Q: What does HISS give for an O vacancy with added H near the interface of amorphous HfO2 on amorphous SiO2 (0.8 Å into the amorphous SiO2 from interface 1) (remark: one site in one model; includes a wider rearrangement of the stack; the same calculation in HSE06 missed its lab check)?
A: The transition level above valence band of amorphous HfO2 (+1/-1) is 4.22 eV.

Q: What does HISS give for H_i near the a-HfO2/a-Al2O3 interface (distance to interface 1 = 5.8 Å, in a-HfO2, CN(O) = 1 at q = +1, CN(Hf) = 3 at q = -1) (remark: one site in one model; its depth differs with its charge; the same calculation in HSE06 missed its lab check)?
A: The transition level above valence band of amorphous HfO2 (+1/-1) is 4.79 eV.